DFT results

Formula; Symmetry; Case; Method; Remark; Substitution energy E_sub [eV]
Mn-Fe-Sn compound MnFeSn₄; No. 97; substitutional chromium on the manganese site (Cr_Mn), 1 in every 4 substituted; DFT (PBEsol); -; 0.34
TiCoSi; P31m; W substituting for Si (next to 6 Co and 3 Ti), 1 in 9; r²SCAN+rVV10+SOC; -; 3.37
Mg-Zr-Ir compound MgZr₂Ir₃; No. 123; substitutional platinum on the iridium site (Pt_Ir) (next to 6 Ir, 4 Mg and 4 Zr), 1 in every 12 substituted; DFT (PBEsol); -; -0.36
Sc5In2Al; Fmmm; Si substituting for Al, 1 in 4; MACE-MPA-0 (machine-learned potential); doubtful: it relaxed to a cell whose proportions differ from the given one's by over 8%; -0.19
Cd₃ZnSe₂Te₂; No. 6; substitutional aluminum on the cadmium site (Al_Cd) (site 2 of 3), 1 in every 12 substituted; PET-MAD-S 1.6 (machine-learned potential); -; 0.19
Zr5SnGe2; Fmmm; Al substituting for Sn, 1 in 4; DFT (r2SCAN); -; 0.83
K2Li3I5; C2/m; Na substituting for Li (4-fold site), 1 in 9; PBEsol+D3(BJ); doubtful: it includes the strain energy of another functional's geometry; 0.08
B₈N₃P₄As; No. 25; substitutional aluminum on the boron site (Al_B) (site 1 of 6), 1 in every 32 substituted; hybrid DFT (HSE06); -; 0.25
Ru-Ni-Al compound RuNi₃Al₄; No. 65; substitutional platinum on the ruthenium site (Pt_Ru), 1 in every 4 substituted; SevenNet-l3i5 (machine-learned potential); -; -0.17
AgCNS; No. 58; substitutional selenium on the nitrogen site (Se_N), 1 in every 8 substituted; DFT (PBEsol); -; 2.00
Mg-La-Rh-Ag compound Mg₄La₂RhAg; No. 38; substitutional calcium on the lanthanum site (Ca_La) (13-fold site), 1 in every 8 substituted; hybrid DFT (HSE06); -; 0.28
Ca-Pd-Al compound Ca₃Pd₄Al₄; No. 121; substitutional platinum on the palladium site (Pt_Pd), 1 in every 12 substituted; MACE-MPA-0 (machine-learned potential); -; -0.64
In₅Ga₃Te₂Se₆; No. 1; substitutional cadmium on the indium site (Cd_In) (site 1 of 5), 1 in every 10 substituted; r²SCAN+D3(BJ); -; 0.88
barium nickel tin germanide (BaNiSnGe₂); No. 107; substitutional platinum on the nickel site (Pt_Ni), 1 in every 5 substituted; hybrid DFT (HSE06); -; -1.31
PbO2; Pnma; Al substituting for Pb, 1 in 8; r²SCAN+SOC; doubtful: it includes the strain energy of another functional's geometry; -3.08
hexagonal β-CuCNS; -; substitutional indium on the copper site (In_Cu), 1 in every 18 substituted; r²SCAN+D3(BJ); -; 0.75